First-principles data

Crystal; Space group; Theory; Result
monoclinic Bi₃GaCs₆; P2₁/m; r2SCAN+rVV10; "ρ_calc 5.46 g/cm3; E_coh per atom 2.09 eV/atom"
monoclinic ordered Cs₀.₁₂₅K₀.₇₅Na₀.₁₂₅Ge₀.₅Si₀.₅; P2₁/c; r2SCAN; E_f -0.16 eV/atom
tetragonal Co₂Nb(112); I4/mmm; r2SCAN+D3; work function Φ 3.79 eV
monoclinic Au₂Co₂Se₅; P2₁/m; r2SCAN+rVV10; mean atomic volume 20.1 Å³/atom
orthorhombic In₂FeTe₄; Pmn2₁; r2SCAN; E_f -0.30 eV/atom
monoclinic WTaCaC; C2/m; r2SCAN; E_f -0.28 eV/atom
orthorhombic GeSiN₂S; Pca2₁; r2SCAN+rVV10; magnetic moment per atom 0.00 μB per atom
orthorhombic Fe₂SBr₂; Cmc2₁; r2SCAN+rVV10; mean atomic volume 24.1 Å³/atom
monoclinic Sn₂In₂O₅; P2₁/c; r2SCAN+rVV10; magnetic moment per atom 0.00 μB per atom
monoclinic ZrCr₂YO₆(100); P2₁; r2SCAN; surface energy σ 0.95 J m-2
triclinic NiTl₂GeO₅; P1; r2SCAN+U; magnetic moment per atom 0.00 μB per atom
orthorhombic RhGa₂CuS₅; Cmc2₁; r2SCAN+rVV10; mean atomic volume 18.8 Å³/atom